Simulation summary

[r2SCAN with HSE06 band edges] As2GeO4 (#14), fluorine-on-oxygen substitution, site 4e at 0.17 0.7 0.52 (remark: further charges may be stable): (+1/0) level relative to the valence band maximum = 1.82 eV, (+1/0) level's depth below the conduction band minimum = 2.16 eV, (0/-1) level relative to the valence band maximum = 2.44 eV, (0/-1) level's depth below the conduction band minimum = 1.54 eV
[HSE06 hybrid DFT] bixbyite In2O3 (#206), fluorine interstitial next to a gallium-on-indium substitution (remark: Ga_In–F_i(+2) can rearrange into a lower defect; Ga_In–F_i(+1) can rearrange into a lower defect; Ga_In–F_i(+1) is lower with its parts further apart; Ga_In–F_i can rearrange into a lower defect): (+2/+1) level relative to the valence band maximum = 0.23 eV, (+2/+1) level's depth below the conduction band minimum = 2.38 eV
[r2SCAN with HSE06 band edges] SrSnV2O8 (C2/c), V vacancy: (+3/+2) level relative to the valence band maximum = 0.13 eV, (+3/+2) level's depth below the conduction band minimum = 4.72 eV, (+2/+1) level relative to the valence band maximum = 1.55 eV, (+2/+1) level's depth below the conduction band minimum = 3.30 eV, (+1/0) level relative to the valence band maximum = 2.66 eV, (+1/0) level's depth below the conduction band minimum = 2.20 eV
[HSE06 hybrid DFT] LaO6PdSb (#149), tungsten-on-antimony substitution: (+1/0) level relative to the valence band maximum = 2.37 eV, (+1/0) level's depth below the conduction band minimum = 1.18 eV, (0/-1) level relative to the valence band maximum = 2.98 eV, (0/-1) level's depth below the conduction band minimum = 0.57 eV
[r2SCAN+rVV10 with HSE06 band edges] AgInTe2 (#122), indium vacancy (remark: further charges may be stable): (0/-1) level relative to the valence band maximum = 0.03 eV, (0/-1) level's depth below the conduction band minimum = 0.96 eV, (-1/-3) level relative to the valence band maximum = 0.65 eV, (-1/-3) level's depth below the conduction band minimum = 0.34 eV
[r2SCAN+rVV10 with HSE06 band edges] HgZnSe2 (Pna21), interstitial H: (+1/0) level relative to the valence band maximum = 1.06 eV, (+1/0) level's depth below the conduction band minimum = 0.01 eV
[r2SCAN+rVV10 with HSE06 band edges] BiGaIn2S6 (#11), gallium vacancy (remark: further charges may be stable): (+3/+1) level relative to the valence band maximum = 0.89 eV, (+3/+1) level's depth below the conduction band minimum = 1.83 eV, (+1/-1) level relative to the valence band maximum = 1.35 eV, (+1/-1) level's depth below the conduction band minimum = 1.36 eV, (-1/-3) level relative to the valence band maximum = 1.58 eV, (-1/-3) level's depth below the conduction band minimum = 1.14 eV
[r2SCAN with HSE06 band edges] InGa3N4 (P-43m), N on In's site (remark: further charges may be stable): (+2/+1) level relative to the valence band maximum = 0.67 eV, (+2/+1) level's depth below the conduction band minimum = 1.47 eV, (+1/0) level relative to the valence band maximum = 2.05 eV, (+1/0) level's depth below the conduction band minimum = 0.09 eV
[HSE06 hybrid DFT] K4ZnAs2 (R-3m), Li on Zn's site (remark: further charges may be stable): (0/-1) level relative to the valence band maximum = 0.68 eV, (0/-1) level's depth below the conduction band minimum = 0.75 eV
[r2SCAN+rVV10 with HSE06 band edges] BaCl6Pt (#15), native chlorine interstitial: (+1/0) level relative to the valence band maximum = 1.77 eV, (+1/0) level's depth below the conduction band minimum = 1.33 eV, (0/-1) level relative to the valence band maximum = 2.14 eV, (0/-1) level's depth below the conduction band minimum = 0.96 eV
[HSE06 hybrid DFT] Y2MoO3(SeO3)3 (P-1), F on O's site, site 2i at 0.08 0.6 0.38: (+1/0) level relative to the valence band maximum = 3.06 eV, (+1/0) level's depth below the conduction band minimum = 1.12 eV, (0/-1) level relative to the valence band maximum = 3.44 eV, (0/-1) level's depth below the conduction band minimum = 0.75 eV
[r2SCAN with HSE06 band edges] AlInN2 (#33), native aluminum interstitial (remark: further charges may be stable): (+3/+2) level relative to the valence band maximum = 2.34 eV, (+3/+2) level's depth below the conduction band minimum = 0.44 eV, (+2/+1) level relative to the valence band maximum = 2.62 eV, (+2/+1) level's depth below the conduction band minimum = 0.15 eV, (+1/0) level relative to the valence band maximum = 2.75 eV, (+1/0) level's depth below the conduction band minimum = 0.03 eV
[r2SCAN with HSE06 band edges] Cu3PS2Se2 (#31), copper vacancy, site 2a at 0 0.17 0: (0/-1) level relative to the valence band maximum = 0.06 eV, (0/-1) level's depth below the conduction band minimum = 1.51 eV
[HSE06 hybrid DFT] cubic O3Y2, nitrogen-on-oxygen substitution next to a fluorine-on-oxygen substitution (remark: F_O–N_O(+5) may not be converged): (+5/+3) level relative to the valence band maximum = 0.96 eV, (+5/+3) level's depth below the conduction band minimum = 4.70 eV
[DD-RSH-CAM] Mg2N2Sr (#164), aluminum-on-magnesium substitution: (+1/0) level relative to the valence band maximum = 3.32 eV, (+1/0) level's depth below the conduction band minimum = 0.01 eV
[r2SCAN meta-GGA] monoclinic HfO2, nitrogen interstitial next to a sulfur-on-oxygen substitution (remark: S_O–N_i(+8) may not be converged; S_O–N_i(+6) may not be converged; S_O–N_i can rearrange into a lower defect; a level of S_O–N_i may be missing): (+8/+6) level relative to the valence band maximum = -0.20 eV
[HSE06 hybrid DFT] CaFNSr (#160), oxygen-on-fluorine substitution (remark: further charges may be stable): (0/-1) level relative to the valence band maximum = 0.53 eV, (0/-1) level's depth below the conduction band minimum = 2.33 eV
[HSE06 hybrid DFT] C20H4F10O6 (#14), hydrogen vacancy, site 4e at 0.15 0.67 0.42: (+1/0) level relative to the valence band maximum = 0.79 eV, (+1/0) level's depth below the conduction band minimum = 3.87 eV, (0/-1) level relative to the valence band maximum = 3.92 eV, (0/-1) level's depth below the conduction band minimum = 0.74 eV
[HSE06 hybrid DFT] In2O7Si2 (#12), native silicon interstitial (remark: further charges may be stable): (+4/+2) level relative to the valence band maximum = 2.68 eV, (+4/+2) level's depth below the conduction band minimum = 2.03 eV, (+2/0) level relative to the valence band maximum = 3.91 eV, (+2/0) level's depth below the conduction band minimum = 0.80 eV
[r2SCAN meta-GGA] α-quartz O2Si, native oxygen interstitial next to the hydrogen interstitial (remark: H_i–O_i(-3) may not be converged; at or just beyond a band edge in HSE06): (-1/-3) level relative to the valence band maximum = 6.89 eV
[HSE06 hybrid DFT] Bi2Ca2O5 (#14), oxygen vacancy, site 4e at 0.31 0.68 0.94 (remark: further charges may be stable; By its imaginary polar vibration the perfect crystal would distort at 0 K, and these numbers are for the undistorted form): (+2/0) level relative to the valence band maximum = 1.97 eV, (+2/0) level's depth below the conduction band minimum = 0.92 eV
[DD-RSH-CAM] orthorhombic LaGaO3 (Pnma), interstitial Ga: (+3/+1) level relative to the valence band maximum = 4.29 eV, (+3/+1) level's depth below the conduction band minimum = 2.18 eV
[DD-RSH-CAM] cubic Dy2O3, iron interstitial (remark: 4f levels left out): (+3/+2) level relative to the valence band maximum = 2.94 eV, (+3/+2) level's depth below the conduction band minimum = 3.97 eV, (+2/+1) level relative to the valence band maximum = 5.16 eV, (+2/+1) level's depth below the conduction band minimum = 1.76 eV, (+1/0) level relative to the valence band maximum = 6.22 eV, (+1/0) level's depth below the conduction band minimum = 0.69 eV
[r2SCAN with HSE06 band edges] BNaS2 (#167), sulfur vacancy, site 18e at 0.24 0 0.25 (remark: further charges may be stable): (+2/+1) level relative to the valence band maximum = 0.29 eV, (+2/+1) level's depth below the conduction band minimum = 3.21 eV, (+1/0) level relative to the valence band maximum = 1.86 eV, (+1/0) level's depth below the conduction band minimum = 1.64 eV, (0/-1) level relative to the valence band maximum = 3.33 eV, (0/-1) level's depth below the conduction band minimum = 0.17 eV